Simulation summary

gas-phase dissociative electron attachment e⁻ + iPr → CMe2⁻ + H, parent molecule: isopropyl radical by CCSD(T)//ωB97X-D3(BJ) (remark: not checked against measurements) → E_th (thermochemical, 0 K) 4.07 eV